Q: What does r2SCAN give for a neutral Ba vacancy in AlB2-type BaGa2 (space group P6/mmm) (24-atom cell, Ba-rich)?
A: The E_form is 3.29 eV.

Q: What does optB88-vdW give for Nb6Mo5Al (space group C2/m)?
A: The electronic DOS in a window of about ±0.4 eV centered on the Fermi energy is 0.664 states/eV per atom.

Task: estimate the HSE03 result for a (100) film of Pt5Ag6 (~9 Å slab cut parallel to the {211} planes of the cubic parent structure).
Answer: electronic DOS in a window of about ±0.2 eV centered on the Fermi energy 0.412 states/eV per atom

Q: What does LDA give for the (110) face of Sc2Ag3 (space group I4/mmm) (film 4.9 angstroms in thickness)?
A: The electronic DOS in a window of about ±0.2 eV centered on the Fermi energy is 0.923 states/eV per atom.

Q: What does r2SCAN give for MgCd3HgTe5 (space group Cm)?
A: The lattice parameter along the a axis is 24.02 Å, the b is 4.637 Å, the lattice parameter c is 6.531 Å, the volumetric mass density is 5.694 g/cm³, the average nearest-neighbor distance ⟨d_NN⟩ is 2.822 Å and the conventional-cell β is 105.8 °.

Q: What does HISS give for the (101) face of Nb5Cr4Al (space group P4/mmm) (film 12.2 angstroms in thickness)?
A: The electron work function is 4.04 eV.

Task: estimate the HSE06 result for a neutral Mg vacancy in CaMg2Au2 (space group P4/mmm) (30-atom cell, from the pure elements) (remark: doubtful: it includes the strain energy of another functional's geometry).
Answer: E_form 0.63 eV

Task: estimate the LDA result for In2GaAlAs4 (space group Pm).
Answer: theoretical occupied-unoccupied gap 0.000 eV

Task: estimate the WC result for Sc6InGa5 (space group Immm).
Answer: electronic DOS in a window of about ±0.4 eV centered on the Fermi energy 0.617 states/eV per atom

Q: What does r2SCAN+rVV10 give for a sheet of alpha-ZrNCl (space group Pmmn) (1 layer)?
A: The ionization potential (IP) is 6.76 eV.

Q: What does PBEsol give for a neutral scandium vacancy defect in Cu3Au-type ScIr3 (cell size N_atoms = 32)?
A: The electronic DOS in a window of about ±0.4 eV centered on the Fermi energy is 0.931 states/eV per atom.

Task: estimate the r2SCAN+SOC result for ZrTa2N (space group P4/nmm).
Answer: electronic DOS in a window of about ±0.2 eV centered on the Fermi energy 0.611 states/eV per atom

Task: estimate the LDA (VWN) result for Rh6SnPb (space group Cmmm).
Answer: theoretical E_gap 0.00 eV

Q: What does PBEsol+DMFT give for VAu8 (space group I4/mmm) (remark: not the ground state)?
A: The largest screened d-shell local moment in the paramagnetic phase is 3.216 μ_B and the maximum instantaneous local moment of a d shell is 3.401 μ_B.

Q: What does HSE06 give for Mg8LaSb6 (space group R-3)?
A: The theoretical E_gap is 0.00 eV.

Task: estimate the HSE06 result for the (010) surface of VNi2Ge (space group P21/m) (5.7 Å film).
Answer: electronic DOS in a window of about ±0.2 eV centered on the Fermi energy 0.502 states/eV per atom